Calculated properties

| crystal | case | theory | breaking C-H bond distance at the TS [Å] | imaginary frequency of the transition state (magnitude, rigid slab) [1/cm] | net Bader charge on the adsorbate in the activated complex [e] | E_ZPE(TS) − E_ZPE(IS) [eV] |
|---|---|---|---|---|---|---|
| Ir(acac)3* ⟶ Ir(CH3C(O)CC(CH3)O)(acac)2* + H* over Ir(211) at a precoverage of 5.5 CH3 nm⁻² | 1.82 nm² cell, acac: acetylacetonate | rev-vdW-DF2 | 1.63 | 920 | -0.19 | -0.20 |